Simulation summary

We ran r²SCAN on monoclinic RhLi₄SiO₆ (space group No. 5) and found that its avg. Bader charge (Li) is 0.90 e, its avg. Bader charge (Rh) is 1.54 e, its avg. Bader charge (Si) is 3.30 e and its avg. Bader charge (O) is -1.41 e.
We ran r²SCAN+rVV10 on monoclinic Bi₂BaSb (space group No. 12) and found that its avg. Bader charge (Ba) is 1.25 e, its avg. Bader charge (Bi) is -0.27 e and its avg. Bader charge (Sb) is -0.71 e.
When hexagonal MnGe (space group No. 194) is calculated with r²SCAN, the avg. Bader charge (Mn) is 0.60 e and the avg. Bader charge (Ge) is -0.60 e.
We ran r²SCAN on LaY3Ag4 (space group P4/mmm) and found that its avg. Bader charge (La) is 1.31 e, its avg. Bader charge (Y) is 1.58 e and its avg. Bader charge (Ag) is -1.51 e.